Q: What does HSE06 give for Cd<sub>Ge</sub> in germanium (at the measured lattice, charge -1, spin 1/2, about Cs symmetry, nucleus: Ge with 4 Ge at 2.45 Å, 3.93 Å from the atom with the most spin, mean of 2 alike) (remark: probably depends on the cell's size; sensitive to the k-mesh)?
A: The Voronoi spin population of the atom is 0.033 electrons, the local s-channel spin population (PAW-sphere projection) is 0.002 electrons, the p contribution to the site's PAW-sphere spin magnetisation is 0.020 electrons and the atomic d spin population ρ<sub>d</sub> (PAW sphere) is 0.001 electrons.

Task: estimate the r²SCAN+rVV10//rev-vdW-DF2 result for the reaction HCOOH* → CHOH* + O* on Ru(0001) precovered with 1.3 chd per nm² (1.59 nm² cell, chd: 1,3-cyclohexadiene) (remark: the same calculation in rev-vdW-DF2 missed its lab check on clean surfaces' barriers; the search may have missed a lower arrangement of the layer).
Answer: activation barrier relative to the adsorbed reactant 0.68 eV

Task: estimate the HSE06 on r²SCAN geometries result for an extra Rh atom in amorphous SiOₓ with x = 1.75 (charge 0, mean over cells) (remark: not checked against measurements; the glass is a bond-switching model).
Answer: activation barrier for moving 10 Å from the ground-state site 1.87 eV

Q: What does HSE06 give for Cr-doped wurtzite GaN with Cr on 8.33% of cation sites (relaxed lattice parameters and positions (zero stress), one Ga<sub>44</sub>Cr<sub>4</sub>N<sub>48</sub> SQS, no configurational averaging) (remark: not checked against measurements)?
A: The k_t² is 1.9 %.

Q: What does rev-vdW-DF2 give for HI(ads) on Rh(111) with an initial EtCp coverage of 1.9 per nm² (slab area 1.57 × 10⁻¹⁴ cm² per cell)?
A: The Bader charge on the adsorbate (net) is 0.06 e, the Δφ on adsorption is -0.04 eV and the highest unscaled harmonic adsorbate frequency ω<sub>max</sub> is 1731 1/cm.

Q: What does TASK give for V_O near the a-Al<sub>2</sub>O<sub>3</sub>/1L-WSe<sub>2</sub> interface (interface 1, depth 5.8 Å into a-Al<sub>2</sub>O<sub>3</sub>, 4 aluminum neighbors) (remark: one site in one model; shallow levels aren't counted; a lower structure may be missing)?
A: The lowest-energy charge state throughout the monolayer WSe<sub>2</sub> gap is 2 e.

Q: What does HSE06 give for Al on Zr's site next to a vacancy of O in HfZrO4 [Pc] (polar orthorhombic phase, Hf and Zr in alternate (001) planes, charge 0, spin 1/2, on the O site with 2 Hf and 2 Zr at a mean 2.19 Å, about C1 symmetry, nucleus: Hf with 6 O at 2.03 to 2.25 Å, 3.44 Å from the atom with the most spin) (remark: hardly checked against measurements for such a metal; the isotropic part lacks core polarization)?
A: The hafnium-177 hyperfine interaction tensor eigenvalue closest to zero is 5.61 MHz, the ¹⁷⁷Hf A-tensor eigenvalue of intermediate magnitude is 8.52 MHz and the hafnium-177 hyperfine interaction tensor eigenvalue farthest from zero is 25.3 MHz.

Q: What does r2SCAN give for an O atom (bonded to 3 Ga at 1.79 to 1.99 Å) (the higher in coupling of 2 such) in amorphous-phase Ga<sub>2</sub>O<sub>3</sub> (pristine, quenched model 6) (remark: such values missed their lab check; a learned potential made the glass)?
A: The ¹⁷O quadrupole coupling constant (C_Q) is 5.70 MHz and the η (EFG) is 0.62.

Q: What does r2SCAN give for Mg<sub>i</sub> in ordered AlSb<sub>0.125</sub>As<sub>0.875</sub> [F-43m, cubic] (ordered alloy)?
A: The Bader charge of the Mg atom in charge state +2 is 1.63 e.

Q: What does RPBE//rev-vdW-DF2 give for O transfer from adsorbed MoO<sub>2</sub>Br to the Mo/Si-terminated tetragonal MoSi<sub>2</sub>(110) surface to give MoOBr* and O* (remark: only an estimate, as no saddle converged)?
A: The activation barrier relative to the adsorbed reactant is 0.43 eV.

Task: estimate the transition-state theory on r²SCAN+rVV10 result for the reaction Si-H + H2 → Si-H + H2 of one molecule with one Si-H bond in amorphous hydrogenated silicon-rich nitride (SiN:H) with 13 atomic percent hydrogen (simulation cell Si<sub>52</sub>N<sub>56</sub>H<sub>16</sub>) (1.49 Å bond taken as typical, attacked Si (1 H, 1 N, 2 Si), leaving H (1 Si)) (remark: not checked against measurements; the glass is a bond-switching model; other bonds change too; no tunnelling or back reaction).
Answer: log10 prefactor (s⁻¹, incl. ZPE term, 25 °C) 13.5, lg k at 400 °C (rate constant k in s⁻¹, reactant molecule already beside the bond) -2.8, common logarithm of the rate per bond in s⁻¹ at sorption equilibrium with 1 bar of gas at 400 °C -12.6, log10 prefactor (s⁻¹, incl. ZPE term, 400 °C) 12.9, lg k at 900 °C (rate constant k in s⁻¹, reactant molecule already beside the bond) 3.7 and common logarithm of the rate per bond in s⁻¹ at sorption equilibrium with 1 bar of gas at 900 °C -4.4

Q: What does r2SCAN give for dissolved K in Mo3Al [Pm-3n] (rich limits set by the pure elements or spontaneous vacancies, ignoring other compounds) (remark: this method missed its lab check)?
A: The equilibrium activation energy Q for diffusion via Mo vacancies in the Mo-rich limit, measured from its lowest-energy site is 5.44 eV and the Al-rich equilibrium activation enthalpy of diffusion via V_Mo, with its most stable site as the zero of energy is 5.10 eV.